Simulation summary

MgLaPt₂Al₂ in P-3m1 | PET-MAD-S 1.6 (machine-learned potential) | C44: 23.94 GPa | Poisson's ratio (Voigt–Reuss–Hill average): 0.328 | longitudinal sound velocity vl (polycrystalline): 3.792 km s⁻¹ | S-wave velocity of the polycrystalline material: 1.921 km s⁻¹ | Debye temperature from elastic wave velocities: 237.9 K
TiNb₆Au in Amm2 | PET-MAD-S 1.6 (machine-learned potential) | GH: 42.26 GPa | Hill-averaged Young's modulus: 115.2 GPa | Poisson's ratio (Voigt–Reuss–Hill average): 0.363 | longitudinal sound velocity vl (polycrystalline): 4.586 km s⁻¹ | S-wave velocity of the polycrystalline material: 2.126 km s⁻¹ | Debye temperature from elastic wave velocities: 273.0 K
RePd₅Sn in P4/mmm | r2SCAN | ΔEf: -0.01 eV/atom
HfV3O6 in R-3, -0.8% biaxial strain in the (0001) plane | r2SCAN | mean atomic volume: 11.7 Å³ per atom
Mg3Zr4Al in P4/mmm | AM05 | electronic density of states near the Fermi level (within about 0.2 eV): 0.777 states/eV per atom
CaLaIrZn in Amm2, -0.75% uniaxial strain along [001] | HSEsol+SOC | electronic density of states near the Fermi level (within about 0.2 eV): 0.527 states/eV per atom | ⟨vF⟩: 4.005 10⁵ m/s | strain energy per atom: 0.271 meV per atom | σ_uniaxial (tensile > 0): -0.453 GPa
NaAlW2O8 in P-3m1 | HSE06 | strong-absorption edge at α = 10 × 10⁴ cm⁻¹: 6.452 eV | spectral reflectance at 589 nm: 8.246 % | optical constant n at 589 nm: 1.806 | optical constant k at λ = 589 nm: 0.000 | optical constant n at 193 nm: 2.715 | optical constant k at λ = 193 nm: 0.096 [observed: NaAlW2O8 (orthorhombic): refractive index 1.702 (at 589 nm, greatest principal value)]
Zn₂Pb₂As₃P in C2 | PBEsol | mean atomic volume: 25.5 Å³ per atom
Al3Te2Se2 in C2/m, +0.75% biaxial strain in the (100) plane | r2SCAN+rVV10 | electronic density of states near the Fermi level (within about 0.2 eV): 0.217 states/eV per atom
TiFeRhGe in F-43m, on the lattice of MnFeRhGe | r2SCAN | electronic density of states near the Fermi level (within about 0.2 eV): 0.418 states/eV per atom | ⟨vF⟩: 2.945 10⁵ m/s | spin polarisation near the Fermi level: 91.26 % | GH: 64.37 GPa | Hill-averaged Young's modulus: 178.0 GPa | C11: 287.8 GPa
Cd₂Mn₂SeTe₃ in P3m1 | HSE06 | net magnetic moment μ: 1.25 μB/atom
InGa₂AlP₄ in P-42m | PET-MAD-S 1.6 (machine-learned potential) | ΔEf: -0.52 eV/atom